NbBS(0001) surface [R$\bar{3}$m] was studied in RPA, on RPBE's structures, where its adsorption energy of CO in the random phase approximation equals -0.07 eV.

Ca$_{3}$Ti$_{2}$O$_{7}$ [I4/mmm] was studied in r2SCAN+rVV10, where its mean atomic volume equals 11.9 Å^3/atom.

Within r²SCAN, the (311) surface of Ba5Pd2 [C2/c] is found to have a surface formation energy of 0.37 J m⁻².

Within r2SCAN+U+rVV10, Cu$_{2}$VO$_{3}$(AsO$_{4}$) [P$\bar{1}$] is found to have a density of 4.36 g cm⁻³ and a ΔE vs. competing phases of 22 meV per atom.

2H-AgCoO$_{2}$(10$\bar{1}$0) surface [P6$_{3}$/mmc] (against: water) was studied in band alignment (HSE06, as a correction to r2SCAN+rVV10), where its band-edge margin for hydrogen production at pH 7 with the HSE06 hybrid functional equals 0.34 eV, its VBM offset below the O₂/H₂O redox level at pH 7 (HSE06) equals 1.20 eV and its limiting driving force for water splitting at pH 7 (HSE06) equals 0.34 eV.

Within r2SCAN+rVV10, GdAg$_{3}$Br$_{6}$(001) surface [C2] is found to have a surface formation energy of 0.22 J m⁻².

Within GGA-PBEsol, η-Ta$_{2}$N$_{3}$(100) surface is found to have an E$_{vac}$ − E$_{F}$ of 4.98 eV.

Within the study of doping limits (r2SCAN, against HSE06's band edges), rutile (TiO$_{2}$) is found to have an n-type doping limit below the conduction band minimum of -0.349 eV and a p-type Fermi-level pinning energy above the valence-band maximum of 1.24 eV.

Within r²SCAN, Ti8Pd24C [I4/mmm] (no spin) is found to have a mean atomic volume of 14.6 Å^3/atom.

Within GGA-PBEsol, LiCoSn$_{4}$ [I4/mcm] (face: (0 0 1)) is found to have a weighted surface energy of the Wulff shape of 0.70 J m⁻², a proportion of the equilibrium particle surface occupied by the dominant facet type of 22 %, an equilibrium morphology flatness of 1.3, an elongation of the equilibrium crystal shape of 1, an equilibrium crystal shape (ECS) sphericity Ψ of 0.96 and a 5 nm particle formation energy of -0.089 eV/atom.

Ba$_{2}$InSbTe$_{5}$ [Pnma] was studied in r²SCAN, where its bulk modulus K equals 30 GPa.

Cu2GeTeS2 [Imm2] was studied in r²SCAN, where its modulus of elasticity in shear equals 33 GPa and its Young modulus equals 86 GPa.

Within r²SCAN, TiZnGa$_{2}$ [P4/mmm] is found to have a bulk modulus K of 117 GPa.

Within r²SCAN, LiY$_{3}$Zn$_{2}$(01$\bar{1}$1) surface [P$\bar{3}$m1] is found to have a surface formation energy of 1.09 J m⁻².

CuSn$_{2}$As$_{3}$(001) surface [Cc] was studied in r²SCAN, where its surface formation energy equals 0.66 J m⁻².

Sr$_{4}$In$_{2}$N [I4$_{1}$/amd] was studied in r2SCAN+rVV10, where its elongation of the equilibrium crystal shape equals 1.13, its equilibrium morphology flatness equals 1, its proportion of the equilibrium particle surface occupied by the dominant facet type equals 30 %, its weighted surface energy of the Wulff shape equals 0.749 J m⁻², its 5 nm particle formation energy equals -0.497 eV/atom and its equilibrium crystal shape (ECS) sphericity Ψ equals 0.96.